Calculated properties

* TaCoAl5 [P4/mmm], Cu substituting for Co, 1 in 4: MACE-MPA-0 (machine-learned potential) substitution energy E<sub>sub</sub> 1.64 eV
* ordered Rb<sub>0.5</sub>K<sub>1.5</sub>NaAs [P3m1, No. 156], neutral point defect V<sub>Rb</sub>, 32-atom cell, from the pure elements: PBEsol E<sub>form</sub> 0.96 eV